DFT results

Within r²SCAN+SOC, S_N (site 1 of 5) in trigonal InAl5N5As (space group P3m1, trigonal) (1/15 substitution) is found to have a density of states within about 0.4 eV of the Fermi level of 0.116 states/eV per atom.
Within WC, a neutral N vacancy (next to 3 Hf, 1 N and 3 V) in HfNb2VN4 (space group P3m1) (32-atom cell) is found to have a density of states within about 0.4 eV of the Fermi level of 0.395 states/eV per atom.
Within HSE06 hybrid DFT, Pb_Sb in monoclinic Mg2RhCoSb2 (space group C2/c, monoclinic) (1/8 substitution) is found to have a density of states within about 0.4 eV of the Fermi level of 0.279 states/eV per atom, a spin polarisation near the Fermi level of 25.26 %, a net spin moment of the cell of 6.97 μB and a largest spin moment on one atom of 1.796 μB.
Ir substituting for Cr in C11b Cr2Al (space group I4/mmm) (1 in 18) was studied in DFT (PBEsol), where its density of states within about 0.4 eV of the Fermi level equals 0.718 states/eV per atom.
Within SG4, cubic BaInO3 (space group Pm-3m, cubic) is found to have a density of states within about 0.4 eV of the Fermi level of 0.903 states/eV per atom.
Al_i^× in tetragonal BaPtAl6 (space group P4/mmm, tetragonal) (cell size N_atoms = 32) was studied in MS1, where its density of states within about 0.4 eV of the Fermi level equals 0.307 states/eV per atom.
Within DFT (PBEsol), a neutral W-on-Mn antisite in WMn2 (space group Fd-3m) (24-atom cell) is found to have a density of states within about 0.4 eV of the Fermi level of 1.237 states/eV per atom.
Bi_Te in 1T-niobium ditelluride (25% Bi doping) was studied in rVV10, where its density of states within about 0.4 eV of the Fermi level equals 0.712 states/eV per atom.
Within DFT (PBEsol), monoclinic Zr5Sc3Pb8 (space group Cm, monoclinic) is found to have a density of states within about 0.4 eV of the Fermi level of 0.524 states/eV per atom and an energy of mixing from ScPb and ZrPb in the Pnma structure of -2.822 meV/atom.
In_Sn in antiperovskite Y3SnC (1/8 substitution) was studied in DFT-LDA, where its density of states within about 0.4 eV of the Fermi level equals 0.412 states/eV per atom.
Va_N^× (site 4 of 4) in trigonal V2W3CN4 (space group P3m1, trigonal) (cell size N_atoms = 40) was studied in r²SCAN+SOC, where its density of states within about 0.4 eV of the Fermi level equals 0.294 states/eV per atom.
Within DFT (PBEsol), Pd6BiO8 (space group Fm-3m) is found to have a density of states within about 0.4 eV of the Fermi level of 0.244 states/eV per atom.
Within SCAN+rVV10, Ti_i^× in monoclinic TiAl7 (space group C2/m, monoclinic) (cell size N_atoms = 32) is found to have a density of states within about 0.4 eV of the Fermi level of 0.467 states/eV per atom.
Within rev-vdW-DF2, N_i^× in tetragonal TaW2 (space group I4/mmm, tetragonal) (cell size N_atoms = 27) is found to have a density of states within about 0.4 eV of the Fermi level of 0.378 states/eV per atom.
Within HSE06 hybrid DFT, tetragonal La2Ag4InGa3 (space group P-4m2, tetragonal) is found to have a density of states within about 0.4 eV of the Fermi level of 0.475 states/eV per atom.
Sb substituting for Si in IrNiSi (space group F-43m) (1 in 8) was studied in SOGGA, where its density of states within about 0.4 eV of the Fermi level equals 0.397 states/eV per atom.
Ni_Au in tetragonal Au2Cu (space group I4/mmm, tetragonal) (1/18 substitution) was studied in HISS (remark: doubtful: the cells may differ in a second way, such as a distortion that only some of them made, so their differences needn't come from the stated change), where its density of states within about 0.4 eV of the Fermi level equals 0.201 states/eV per atom.
Va_Mo^× (15-fold site) in monoclinic Mo10Si5P (space group C2, monoclinic) (cell size N_atoms = 32) was studied in DFT-LDA, where its density of states within about 0.4 eV of the Fermi level equals 0.643 states/eV per atom.
Within HSE06 hybrid DFT, Pb substituting for Ag in Mg5RhAg (space group P4/mmm) (1 in 4) is found to have a density of states within about 0.4 eV of the Fermi level of 0.335 states/eV per atom.
Within r2SCAN meta-GGA, Mg substituting for Ag in AgInGa5 (space group P4/mmm) (1 in 8) is found to have a density of states within about 0.4 eV of the Fermi level of 0.349 states/eV per atom.
rhombohedral Zr4CuC2N (space group R-3m, rhombohedral) was studied in r²SCAN+D3(BJ)-ATM, where its density of states within about 0.4 eV of the Fermi level equals 0.459 states/eV per atom.
tetragonal FePt2Ni (space group P4/mmm, tetragonal) was studied in HISS (remark: doubtful: the run may have ended in a false, metastable or unconverged electronic or spin state), where its density of states within about 0.4 eV of the Fermi level equals 0.245 states/eV per atom, its spin polarisation near the Fermi level equals -33.54 % and its largest spin moment on one atom equals 3.743 μB.
A neutral N vacancy in TiMoCN (space group P63mc) (32-atom cell) was studied in HSE06 hybrid DFT, where its density of states within about 0.4 eV of the Fermi level equals 0.192 states/eV per atom, its spin polarisation near the Fermi level equals 25.11 %, its net spin moment of the cell equals 9.125 μB and its largest spin moment on one atom equals 0.577 μB.
Within GAM, tetragonal SrPt2Zn4 (space group P42/mnm, tetragonal) is found to have a density of states within about 0.4 eV of the Fermi level of 0.302 states/eV per atom.
Within r2SCAN meta-GGA, a neutral Al vacancy (4-fold site) in Ca2GaAl2 (space group C2/m) (30-atom cell) is found to have a density of states within about 0.4 eV of the Fermi level of 0.466 states/eV per atom.
C_i^× in tetragonal HfIn2 (space group P4/mmm, tetragonal) (cell size N_atoms = 24) was studied in DFT-LDA, where its density of states within about 0.4 eV of the Fermi level equals 0.602 states/eV per atom.
tetragonal Nb10FeCo (space group I4/mmm, tetragonal) was studied in DFT (PBEsol), where its density of states within about 0.4 eV of the Fermi level equals 1.052 states/eV per atom, its spin polarisation near the Fermi level equals 1.37 %, its largest spin moment on one atom equals 0.611 μB and its energy of mixing from Nb5Fe and Nb5Co in the P4/mmm structure equals 3.344 meV/atom.
B_i^× in tetragonal ScTi2Pt9 (space group P4/mmm, tetragonal) (cell size N_atoms = 24) was studied in BEEF-vdW, where its density of states within about 0.4 eV of the Fermi level equals 0.839 states/eV per atom.
Within DFT (PBEsol), Hf_Mo in tetragonal Nb2MoCu (space group P4/mmm, tetragonal) (1/8 substitution) is found to have a density of states within about 0.4 eV of the Fermi level of 0.798 states/eV per atom.
RbIn4 (space group I4/mmm) was studied in DFT (PBEsol), where its density of states within about 0.4 eV of the Fermi level equals 0.352 states/eV per atom.
Within MS0, trigonal HfV3Ga2N2 (space group P3m1, trigonal) is found to have a density of states within about 0.4 eV of the Fermi level of 0.623 states/eV per atom.
Within r²SCAN+D3(BJ)-ATM, Ag_S^× (6-fold site) in rhombohedral Ag3GaBi3S8 (space group R-3m, rhombohedral) (cell size N_atoms = 30) is found to have a density of states within about 0.4 eV of the Fermi level of 0.220 states/eV per atom.